{"formula": "InPt₂Sc₃", "sg": "P4/mmm, no. 123", "case": "(101) facet, 9.4 Å slab", "xc": "r²SCAN+SOC", "N(E) within ~0.2 eV of E_F [states/eV per atom]": 0.632}
{"formula": "Al₄AgCo₂", "sg": "R-3m, no. 166", "case": "(11-20) facet, 7.0 Å slab", "xc": "DFT-PBEsol", "N(E) within ~0.2 eV of E_F [states/eV per atom]": 0.742, "spin polarization P close to the Fermi level [%]": -37.42, "maximum spin magnetic moment on a single atom [μ_B]": 1.109}